compound, space group, method, result
orthorhombic Ag11Sr3, Immm, DFT (r2SCAN), average Sr Bader charge 1.41 e; average Ag Bader charge -0.38 e
half-Heusler CoSbTi, F-43m, DFT (r2SCAN), minimum Co–Sb interatomic distance 2.53 angstrom; minimum Ti–Co interatomic distance 2.53 angstrom
rhombohedral Cl8Co2KRh, R-3, hybrid DFT (HSE06), magnitude of the largest Co magnetic moment within atomic spheres 2.56 μB
Fr4CoO4, C2/m, r²SCAN+U+rVV10, m_e* along b 31 m₀; effective mass m_n* for electrons 3° away from the c axis 34 m₀
CaCu5Al2, Immm, DFT (r2SCAN), minimum Cu–Al interatomic distance 2.45 angstrom; Cu–Cu nearest-neighbor distance 2.45 angstrom; minimum Ca–Cu interatomic distance 3.09 angstrom
LiSeF5, Cc, r²SCAN shifted to the HSE06 gap, static refractive index n(0) 1.51; ε_inf 2.29; n at 589 nm 1.53; double refraction at long wavelengths 0.121; optical anisotropy Δn (589 nm) 0.128; Abbe number V_d 51
cubic Ru2Zr, Fd-3m, DFT (r2SCAN), principal EFG component V_zz at the Zr site 0.07 ×10²¹ V/m²; η_Q(Zr) 0.00; absolute value of the nuclear quadrupole coupling constant of zirconium 0.298 MHz; highest zero-field quadrupole resonance frequency of the Zr nuclei 0.089 MHz; principal EFG component V_zz at the Ru site -4.66 ×10²¹ V/m²; η_Q(Ru) 0.03
monoclinic CdF5In, C2/c, DFT (r2SCAN), mean atomic volume 15.7 Å3/atom